Simulation summary

DFT-LDA predicts that ScPt$_{6}$Ag intermetallic [P4/mmm] (-0.8% (001) biaxial strain) has a D(E) averaged from about 0.2 eV below to about 0.2 eV above E$_{F}$ of 0.936 states/eV per atom, an E$_{strain}$ of 1.843 meV/atom and a mean in-plane stress σ$_{∥}$ (positive = tensile) of -2.486 GPa.

r²SCAN+rVV10 gives SnTiS$_{3}$Te [P3m1] a D(E) averaged from about 0.2 eV below to about 0.2 eV above E$_{F}$ of 0.514 states/eV per atom.

DFT (r2SCAN) predicts that BaVS$_{3}$ (barium vanadium sulfide) [Pm$\bar{3}$m] has a D(E) averaged from about 0.2 eV below to about 0.2 eV above E$_{F}$ of 0.705 states/eV per atom, a near-E$_{F}$ spin polarization of 89.52 % and a max. atomic spin moment m$_{s}$ of 1.212 μ_B.

DFT-LDA predicts that TaW$_{5}$Mo$_{4}$ intermetallic [P4/mmm] (+3% (001) biaxial strain) (remark: doubtful) has a D(E) averaged from about 0.2 eV below to about 0.2 eV above E$_{F}$ of 0.547 states/eV per atom.

rev-vdW-DF2 predicts that Sc6MgZnO2 [Fm-3m] (-0.8% biaxial strain in the (110) plane) has a D(E) averaged from about 0.2 eV below to about 0.2 eV above E$_{F}$ of 0.473 states/eV per atom.

WC predicts that TiNb$_{9}$ intermetallic [P4/mmm] has a D(E) averaged from about 0.2 eV below to about 0.2 eV above E$_{F}$ of 1.652 states/eV per atom.

DFT (PBEsol) gives CuPtNi$_{2}$Al$_{2}$ intermetallic [Amm2] (+1.6% axial strain in the [001] direction) a D(E) averaged from about 0.2 eV below to about 0.2 eV above E$_{F}$ of 0.438 states/eV per atom, an E$_{strain}$ of 1.405 meV/atom and a uniaxial normal stress (compression negative) of 2.274 GPa.

WC gives AuIn$_{4}$P$_{2}$ (gold indium phosphide) [C2/m] a D(E) averaged from about 0.2 eV below to about 0.2 eV above E$_{F}$ of 0.365 states/eV per atom.